Calculated properties

Within HSE06, Hf on Y's site next to Hf on Y's site in cubic Y2O3 in Ia-3 (charge -1, spin 1/2, on the Y site with 6 O at a mean 2.28 Å and the Y site with 6 O at a mean 2.28 Å, about C1 symmetry, nucleus: O with 4 Y at 2.23 to 2.34 Å, 2.27 Å from the atom with the most spin) is found to have a ¹⁷O principal hyperfine coupling constant (smallest in magnitude) of -11.9 MHz, a principal component of A(¹⁷O) with the second-largest magnitude of -12.2 MHz, a principal component of A(¹⁷O) with the largest absolute value of -20.6 MHz and a core spin-polarisation contribution to A_iso(¹⁷O) of 1.77 MHz. Within r2SCAN+rVV10, a C atom (bonded to H and 2 C; C-C 1.37 to 1.46 Å) of intact adsorbed Pt(MeCp)Me3 on clean cubic TaN(100) in a distorted geometry (surface concentration Γ = 0.65 nm⁻²) (remark: the thin slab distorts; the surface is metastable, as it has a lower form; partly dissociated, with a bond stretched by over 18%) is found to have a length of the C–H bond of 1.08 Å and a height relative to the topmost heavy atom of the surface before adsorption of 2.1 Å. C on N's site in Si2N2O in Cmc21 (net spin 0 μB at charge +1 and 1 μB at charge 0) was studied in HSE06 (remark: a lower electronic state was found; such barriers missed their lab check, and real ones can be far lower), where its height of the crossing point above the initial-state minimum in the configuration coordinate diagram, hole capture at q = 0 equals 0.13 eV and its Marcus barrier for hole capture in charge state 0 equals 0.13 eV. Within HSE06, the N-Sn pair (N_O–Sn_Hf) in monoclinic hafnium dioxide (charge +2, spin 1/2, on the O site with 3 Hf at a mean 2.08 Å, about C1 symmetry, nucleus: O with 1 N at 1.39 Å and 3 Hf at 2.25 to 2.28 Å, 1.39 Å from the atom with the most spin) is found to have a PAW-sphere p spin population of the atom of 0.081 electrons. gaseous FeBr2(CO)4 (name: dibromotetracarbonyliron) was studied in binary-encounter-Bethe (BEB) theory on Hartree-Fock orbitals with an ωB97M-V threshold (remark: not checked against measurements), where its Maxwellian-averaged ionization rate coefficient at an electron temperature of 2 eV equals 5.7e-16 m³/s, its Maxwellian-averaged ionization rate coefficient at an electron temperature of 3 eV equals 4.4e-15 m³/s, its Maxwellian-averaged ionization rate coefficient at an electron temperature of 5 eV equals 2.7e-14 m³/s and its Maxwellian-averaged ionization rate coefficient at an electron temperature of 10 eV equals 1.4e-13 m³/s. beryllium- and tin-codoped wurtzite AlN, with 8.33% and 8.33% of cation sites occupied, respectively (zero stress, single Al₄₀Be₄Sn₄N₄₈ SQS, homogeneous polarization switching via the nonpolar h-BN-like phase) was studied in r2SCAN+rVV10 (remark: not checked against measurements), where its polarization switching barrier equals 254.1 meV per formula unit, its energy difference between the reversed and initial states at fixed dopant positions equals 1.1 meV per formula unit and its spontaneous polarisation along c, taken as half the switched charge equals 133.4 μC/cm2. Within ωB97X-D3(BJ), the pre-reactive complex for the protonolysis reaction InCl₃ + HBr → InBrCl₂ + HCl in the gas phase (multiplicity = 1) is found to have a S_rel (298 K, 1 bar, separated reactants as zero) of -112.2 J/(mol K) and a Hirshfeld charge of the first reactant fragment of -0.24 e. Within RPBE+D4, Mn substituting for Sc at the coincidence interface of Al₃Sc(111) with two sheets of graphene (1 solute per 0.87 nm², 3:16 surface-cell coincidence, twist 30°, graphene strain 1.8% and 1.8%) (remark: not checked against measurements; an idealized interface, with no sites tried inside the graphene) is found to have an E_seg,min (from a substitutional site in bulk Al₃Sc, negative if bound) of -0.45 eV. thermal (non-plasma) ALD of TiSi₂ on the Si/Ti-terminated C54-TiSi₂(131) surface (lattice axes a < b < c), Ti(CH₃)Cl₃ first, then SiH₂I₂ (doses: 10 Pa for 2 s then 100 Pa for 10 s, with 5 s purges) was studied in a mean-field microkinetic model on RPBE//rev-vdW-DF2 (worse than guessing on published processes) (remark: this model missed its lab check; growth from the precursor alone may be false; the model has no sink for the precursor's carbon, so any that stays limits growth; saturation is unsure, as dense layers rebuild the surface), where its minimum ALD-window substrate temperature (50–400 °C scanned) equals 300 °C. A substitutional W impurity (W_C) in carbon in Fd3̄m (off-centre W configuration, q = +2, n_def = 1 × 10^20 cm^-3, phonon–electron scattering omitted) was studied in HSE06 (partly with r2SCAN force constants) + T-matrix and Boltzmann transport (remark: the same calculation in r2SCAN missed its lab check on dopants that give free carriers; from a small supercell, whose images affect the defect strongly), where its κ_lat at 300 K with the defects modeled as pure mass disorder equals 524 W m⁻¹ K⁻¹ and its κ_lat at 300 K with the defect modeled as a pure force-constant perturbation equals 853 W m⁻¹ K⁻¹. V_Si near the Si₃N₄/Si(111) interface (0.7 Å from interface 1 into the Si, bonds to 1 N and 3 Si) was studied in HISS (remark: one site in one model; the defect moves or rebonds away from this site; includes a wider rearrangement of the stack; the same calculation in HSE06 missed its lab check), where its Fermi energy relative to the Si VBM at which charge states +2 and +1 are equally stable equals 0.56 eV. C on O's site next to interstitial Cu in α-quartz SiO2 in P3221 (in its lowest form at each charge) was studied in HSEsol (remark: the spin is unsure; not checked against measurements), where its transition level ε(0/+) measured from the VBM equals 3.11 eV, its d(E_T − E_V)/dp, +1/0 level equals 56 meV/GPa and its d(E_C − E_T)/dp, +1/0 level equals 48 meV/GPa. The band of the antisymmetric Si-N stretch of NH bonded to two Si (the lower in wavenumber of 2 such; one mode per cell) at the reacting site after the step N-H* + Si(nPr)Cl3 → N-Si(nPr)Cl2* + HCl on β-Si₃N₄(0001) functionalized with NH₂ at 6.0/nm² and NH at 6.0/nm² (in-plane cell area of 1.5 nm²) was studied in rev-vdW-DF2 (remark: not checked against measurements; the product may have lower forms; less sure, as it couples to atoms that were held), where its I_IR per cell (E ⊥ surface) equals 0.2 km/mol. Brittle cleavage along a (100) sheet of Cl solutes occupying N lattice sites in titanium mononitride in Fm3̄m (areal density of Cl 2.79 per nm² (1 every 4 planar primitive cells), neutral cell, future cleavage plane between layers 2.12 Å apart with Ti and N outermost on each face, Cl sheet in the bulk before fracture) was studied in r2SCAN, where its Bader charge on Cl equals -0.88 e, its shortest Cl-Ti interatomic distance equals 2.322 Å and its expansion perpendicular to the sheet equals 0.18 Å. the transition state of the gas-phase protolysis Ti(CH3O)I3 + CH3OH → Ti(CH3O)2I2 + HI (singlet path) was studied in ωB97X-D3(BJ), where its r_H–I (forming bond) equals 1.89 Å and its H–I Mayer bond order (forming bond) equals 0.59. Ca on Al's site next to Ti on Al's site in wurtzite AlN in P63mc (charge -1, spin 1/2, about Cs symmetry, nucleus: Ca with 5 N at 2.18 to 2.93 Å, part of the defect, 3.11 Å from the atom with the most spin) was studied in r2SCAN on HSE06 geometries (remark: the isotropic part lacks core polarization), where its a_iso for calcium-43 equals 0.58 MHz and its anisotropic ⁴³Ca hyperfine constant b (A∥ = a + 2b) equals -0.16 MHz. A Si atom (in SiH3; bonded to 3 H, and to Cl of the surface) of reacted Si2H6 (split into ClH3Si (with Cl from the slab, with no bond to the surface) and SiH3 (on Ge)) on Si0.5Ge0.5(100)-(2×1), with one Cl on each dimer atom (coverage 0.82 per nm²) was studied in HSE06 ΔSCF on r2SCAN+rVV10 geometries (remark: not checked against measurements; one random arrangement of the alloy; other products may be lower), where its Si 2p3/2 XPS chemical shift referenced to the Si atom bonded to Si and 3 H in the free Si₂H₆ molecule equals 0.31 eV. tin at the coincidence-lattice interface between the (111) face of Cu and the (110) face of Mo (A = 1.11 nm² per solute, coincidence lattice of 10:8 surface meshes, azimuthal rotation 5.3°, Mo strained by 0.3% and -1.7%) was studied in PBEsol (remark: the same calculation in r2SCAN missed its lab check; an idealized interface, with no sites tried inside the Mo; the conductor would break within itself first), where its Rice-Wang ΔW_sep per solute, solute retained on the cleaved Mo surface (< 0 embrittling) equals -1.12 eV. Rh substituting for In (Rh_In) in Al3 In1 P4 in P4̄3m (ordered alloy) was studied in HSE06, where its E_ZPL (electron capture, initial charge 0) equals 1.22 eV, its relaxation energy for electron capture in charge state 0 equals 0.26 eV, its average phonon energy ⟨ħω⟩ for electron trapping at a defect of charge 0 equals 37 meV, its Huang–Rhys factor S (lower bound, electron capture, q = 0) equals 7.2, its classical nonradiative multiphonon (NMP) barrier for electron capture in charge state 0 equals 0.87 eV and its PL band maximum ħω_max for radiative capture of a CBM electron in charge state 0 equals 0.96 eV. Within PBEsol (partly with r2SCAN force constants) + T-matrix and Boltzmann transport, Ti on Zn's site in ZnInGaO4 in R3m (ordered model, charge +2, no free-carrier scattering, 1e20 defects/cm³) (remark: the same calculation in r2SCAN missed its lab check on dopants that give free carriers; the defect's scattering is probably a little low; the real, disordered material conducts heat much less well) is found to have a mode-averaged phonon-defect scattering rate at ν = 0.5 THz of 0.013 ns⁻¹ and a mode-averaged phonon-defect scattering rate at ν = 1.5 THz of 2.5 ns⁻¹. The band of the bend of CH bonded to two C and Ru (mixed with the C-C stretch of CH bonded to two C and Ru; the highest in wavenumber of 5 such; 2 modes per cell) at the reacting site after the step O-H* + RuCp2 → O-Ru(C5H5)* + CpH on (0001)-oriented α-Al₂O₃ with a hydroxylated surface (15.3 bridging OH sites/nm²) (in-plane cell area of 1.4 nm²) was studied in r2SCAN+rVV10 (remark: such values missed their lab check in r2SCAN+rVV10; the product may have lower forms), where its intensity-weighted band center in the harmonic approximation equals 1411 cm-1 and its harmonic wavenumber after deuteration (H → D) equals 1292 cm-1. Within r2SCAN, rock salt Zn0.67Mg0.33O with Se on 8.33% of the anion sites (stress-free, one quasi-random Zn32Mg16O44Se4 cell) (remark: the same calculation in HSE06 missed its lab check) is found to have a calculated energy band gap (counting any defect levels) of 1.8 eV. Within r2SCAN, an O atom (bonded to 2 Ga and 1 Zn; 3.18 Å from the defect) at an O vacancy holding two H (charge +2; as one H on metal and a hydroxyl; the missing O was bonded to 3 Ga; nearest metals Ga at 1.5 Å, Zn at 2.9 Å, Ga at 3.0 Å, Ga at 3.0 Å and Ga at 3.0 Å) in a-InGaZnO (In:Ga:Zn = 1:4:1) (remark: not checked against measurements; a learned potential made the glass; includes a lasting rearrangement of the glass; without the cell's charged background, about 0.2 eV higher per unit of positive charge; with the core hole its sign may differ) is found to have an O 1s binding energy shift in the initial-state approximation, relative to the O mean in the pristine film of 0.77 eV and a ΔE_B(O 1s, initial state) with respect to the same site in the defect-free cell of 0.41 eV. Within PBE0-D3(BJ)//ωB97X-D3(BJ), the insertion reaction SiH(CH₃)₃ + GeH₂ → CH₃Si(CH₃)₂GeH₃ in the gas phase is found to have a heat of reaction ΔH at 298 K of -189.2 kJ mol⁻¹. Within HSE06 ΔSCF on r2SCAN geometries, Al on Si's site next to Cl on C's site in 4H-SiC in P63mc (4H polytype, charge 0, on the Si site with 4 C at 1.89 to 1.90 Å and the C site with 4 Si at 1.88 to 1.90 Å, atom: Si with 3 C at 1.85 Å and 3 Si at 2.48 to 2.50 Å, 2.6 Å from the defect) (remark: such values missed their lab check; the frozen core may make Si's shifts 10 to 20% too large) is found to have a Si 2p BE shift referenced to the same crystallographic site in the pristine host of -1.23 eV and a Si 2p core-level shift with respect to the site-averaged pristine bulk value of -1.25 eV. Within LDA, zinc- and tin-codoped wurtzite AlN, with 8.33% and 8.33% of cation sites occupied, respectively (zero stress, single Al₄₀Zn₄Sn₄N₄₈ SQS, lowest-energy unconstrained switching path found, 48 f.u. reversed) (remark: not checked against measurements) is found to have a polarization switching barrier of 94.4 meV per formula unit. An O atom (bonded to 1 In and 3 Zn; 2.75 Å from the defect) at interstitial H (charge -1; as a hydroxyl; nearest metals In at 2.5 Å, Zn at 2.5 Å, In at 2.6 Å, In at 2.7 Å and In at 3.0 Å) in amorphous In-Zn mixed oxide with a molar In-to-Zn ratio of 2:1 was studied in LAK on r2SCAN geometries (remark: such values missed their lab check; a learned potential made the glass; it may ionize in a larger cell; metals trap two of the electrons, and in HSE06 such forms are almost never as stable as charge +1), where its ¹⁷O quadrupole coupling C_Q (eQV_zz/h) equals 2.56 MHz. Within optB88-vdW//rev-vdW-DF2, Al(CH₃)₂ adsorbed on an aluminum-terminated RuAl(100) slab precovered with 5.6 chlorine atoms per nm² (in-plane cell area 1.07 nm²) (remark: the same calculation in rev-vdW-DF2 missed its lab check on clean surfaces; the search may have missed a lower arrangement of the layer) is found to have an E_form (ref. Al(s), CH₄(g), H₂(g)) of -0.39 eV and an E_ads − E_ads(clean surface), positive if weaker of -1.08 eV. Within r2SCAN+rVV10 on rev-vdW-DF2 geometries, an ordered monolayer of the alcohol C8H18O (R-OH → RO* + ½ H2, R = octyl) on bare Ir(111) (4.49 molecules per nm², 2 per cell) (remark: this kind of calculation missed its lab check; such changes were mostly too negative) is found to have a work function change upon coating of -0.98 eV. Within PBEsol + defect scattering theory, the C-vacancy pair (Cᵢ–V_Al) in tantalum trialuminide in I4/mmm (vacancy on the 4d Al site of the D0₂₂ structure) (remark: not checked against measurements; only the initial slope, as a whole at.% may add far less; spin-orbit coupling would change it) is found to have a Δρ_0,avg/c in the dilute limit of 86.4 μΩ cm per at.%. cyclo[CCHCHCHCH] adsorbed on Si-terminated PtSi(011) (axes b < a < c) precovered with 12.7 Pt per nm² (1.58 nm² cell) was studied in r2SCAN+rVV10//rev-vdW-DF2 (remark: the same calculation in rev-vdW-DF2 missed its lab check on clean surfaces; the surface itself rearranges; the layer rearranges into a lower form than its reference; an adsorbed state may be short-lived; the layer is metastable), where its ΔE_form (ref. CH₄(g) and H₂(g)) equals 5.98 eV and its E_ads − E_ads(clean surface), positive if weaker equals 0.09 eV. Within r2SCAN, SrF2 in Fm-3m (fluorite-type structure, in tension along [110], other stresses relaxed) (remark: not checked against measurements; approximate; only a few wavevectors were tested) is found to have an ideal strength (true stress, limited by phonon instability) of 9.58 GPa and a nominal tensile strain at the onset of instability of 14.1 %.